RPBE//r2SCAN+rVV10 run on hydrogen-terminated Si(001)-2×1 surface, in-plane strain +3.0% (positive = tensile), reaction H* + H* → H2(g) (recombinative desorption; both atoms leave one Si atom) with both atoms from the first of two neighbouring top atoms that aren't dimerised (SiH-H and SiH-H), A = 2.51 nm² per surface cell (remark: r2SCAN+rVV10 missed its lab check on barriers; includes a rearrangement after desorption; the saddle may be that of another motion) finished: overall energy barrier including desorption (largest rise from any state to a later one) = 1.90 eV
r2SCAN+rVV10 on rescaled rev-vdW-DF2 geometries run on C penetration into Rh(100), C areal density 1.7 nm⁻², from the energetically preferred site in the top 2.15 Å to that 2.15–4.3 Å below the surface finished: energy barrier for the entire pathway, neglecting zero-point vibrational energy = 1.78 eV